r²SCAN gives BiAuCs$_2$ (space group Cmcm, No. 63) (ε$_{biax}$ = -1.5% in the (100) plane) a hole effective mass (harmonic mean over directions) of 1.402 m_e, a strain energy per atom of 2.151 meV atom⁻¹ and an average in-plane stress (tensile positive) of -0.488 GPa.
LDA gives C10H4N2S2 (space group P-1) (at 4 GPa) a hole effective mass (harmonic mean over directions) of 1.176 m_e.
PBEsol predicts that Fr3HBr2 (space group P-3m1) (remark: doubtful) has a hole effective mass (harmonic mean over directions) of 5.345 m_e.
r²SCAN gives Al$_3$ScN$_4$ (space group R3m, No. 160) (ε$_{biax}$ = -0.75% in the (11-20) plane) a hole effective mass (harmonic mean over directions) of 1.073 m_e, a strain energy per atom of 1.745 meV atom⁻¹ and an average in-plane stress (tensile positive) of -3.052 GPa.
LDA predicts that KAuS2 (space group Cmcm) has a hole effective mass (harmonic mean over directions) of 1.200 m_e.
PBEsol+D3(BJ) predicts that C6H22F4N2Sn (space group P-1) (remark: doubtful) has a hole effective mass (harmonic mean over directions) of 6.369 m_e.
OFR2 predicts that C18H14O2S2 (space group P-1) (at 1 GPa) has a hole effective mass (harmonic mean over directions) of 1.514 m_e.
TASK gives N$_3$Cl (space group Cmc2$_1$, No. 36) (under an applied pressure of 2 GPa) (remark: doubtful) a hole effective mass (harmonic mean over directions) of 6.482 m_e.
rVV10 gives NiPtO4 (space group P-3m1) (-2% uniaxial strain along [0001]) (remark: doubtful: the gap is so narrow that the bands may be inverted) a hole effective mass (harmonic mean over directions) of 2.209 m_e.
PBEsol predicts that MgMnF6 (space group P312) (remark: doubtful) has a hole effective mass (harmonic mean over directions) of 5.129 m_e.
r²SCAN predicts that Hg$_2$SiTe$_4$ (space group P1, No. 1) has a hole effective mass (harmonic mean over directions) of 0.584 m_e.
PBEsol gives YLaO$_3$ (space group R-3, No. 148) ((11-20) in-plane biaxial strain of +1.5%, no out-of-plane cell relaxation) (remark: doubtful) a hole effective mass (harmonic mean over directions) of 1.517 m_e.